According to r2SCAN+rVV10, Pb7SnTe8 (space group #225) (calculated at 300 K) has a frequency ω at which the normalized cumulative κ_L reaches 50% of 39 cm⁻¹ and a frequency ω at which the normalized cumulative κ_L reaches 90% of 86 cm⁻¹.
According to r2SCAN meta-GGA, Sc6IrO12 (space group #148) has an energy above the ground-state hull of 4 meV per atom, a cohesive energy of 6.63 eV per atom, a mass density of 5.06 g/cc and a SOC-corrected formation energy of -3.198 eV per atom.
At the r2SCAN meta-GGA level, RbVO2(SO4)·3H2O (space group #4) shows a 46 component of the elastic stiffness tensor in Voigt notation of -1.8 GPa.
According to r2SCAN meta-GGA, ordered Sc0.125Al0.875N (space group #8) (calculated at 300 K) has a frequency ω at which the normalized cumulative κ_L reaches 50% of 129 cm⁻¹ and a frequency ω at which the normalized cumulative κ_L reaches 90% of 346 cm⁻¹.
According to HSE06 + SOC, conduction electrons in ordered Ga0.75Al0.25Sb (space group #215) has a Seebeck coefficient at 300 K and a carrier concentration of 1e+18 cm⁻³ of -376 uV/K, a Seebeck coefficient at 300 K and a carrier concentration of 1e+19 cm⁻³ of -190 uV/K, a Seebeck coefficient at 300 K and a carrier concentration of 1e+20 cm⁻³ of -63 uV/K and a Seebeck coefficient at 300 K and a carrier concentration of 1e+21 cm⁻³ of -33 uV/K.
According to r2SCAN and r2SCAN+rVV10, Cs6InAs3 (space group #11) has an ε(0) of 12.8.
At the r2SCAN meta-GGA level, Cu3GeO4 (space group Pmn21) shows an average phonon frequency of the Cu atoms of 140 cm⁻¹, an average phonon frequency of the Ge atoms of 278 cm⁻¹ and an average phonon frequency of the O atoms of 425 cm⁻¹.
According to r2SCAN meta-GGA, La4MnOS6 (space group #186) has a highest phonon frequency ω_max of 401 cm⁻¹, a highest longitudinal-optic mode frequency at the Brillouin zone centre of 396 cm⁻¹, a mean vibrational frequency of 181 cm⁻¹, a Debye temperature from the mean phonon frequency of 347 K, a maximum phonon gap width Δω_max of 52 cm⁻¹ and a zero-point energy correction of 33.6 meV per atom.